DFT results

1. cubic AlRuFeV (space group F4̄3m, cubic): r²SCAN DOS(EF) 0.061 per eV per atom
2. tetragonal Ga₂Pt₂Na (space group P4/mbm, tetragonal): r²SCAN V/N 16 A^3/atom